SrPt(PO4)2 in C2/m | HSE | calculated band gap Eg 3.48 eV
Ti3Cu4(110) slab in I4/mmm, slab: large | learned potential, on a structure that it relaxed and DFT didn't | F adsorption energy from a machine-learned potential (geometry optimized with that potential, not DFT) -2.178 eV
Zr3TiN4 in R-3m, interstitial H | r²SCAN | binding energy of a single interstitial H atom -1.51 eV | volume change on inserting one H atom 2.9 Å³ | difference in total cell magnetic moment (with minus without one interstitial H atom) 0.00 Bohr magnetons
Ag2HgGeTe2Se2 in C2, interstitial Ag | the study of a defect (r²SCAN+rVV10, against HSE06's band edges) | ΔHf of the defect at EF = E_VBM + Eg/2 in its most favorable growth limit 0.46 eV | midgap interstitial formation energy E_form relative to the elemental phase 0.43 eV